Within DFT-LDA, ScNi2Si2 [I4/mmm] is found to have a DOS within ~0.4 eV of EF of 0.641 states/eV per atom.

Within GGA-PBE, In substituting for Pd in IrPdGe [P4/nmm] (1 in 8) is found to have a DOS within ~0.4 eV of EF of 0.509 states/eV per atom.

Within GGA-PBEsol, hexagonal Ag2Cr3S6Te [P-62m] is found to have a DOS within ~0.4 eV of EF of 0.488 states/eV per atom, a spin polarization near EF of 69.21 % and a maximum local spin moment of 0.676 μ_B.

A neutral silicon antisite on the carbon site (4-fold site) in hexagonal TaSiC2 [P63mc] (32-atom cell) was studied in GGA-PBE, where its DOS within ~0.4 eV of EF equals 0.346 states/eV per atom.